With r2SCAN+rVV10, we obtain for a surface Rh atom (bonded to 9 Rh, and to Ti of the adsorbate; 0.1 Å above the adsorbate-free surface's top heavy atom) beside reacted TiI4 (split into I3Ti (on Rh) and I (on Rh)) on uncovered (111) face of rhodium (at a coverage of 1.01/nm²) (remark: other products may be lower) a smallest bond length d(Rh–Rh) of 2.64 Å, a largest bond length d(Rh–Rh) of 2.78 Å and an interatomic distance of the Rh-Ti bond (substrate to adsorbate) of 2.22 Å.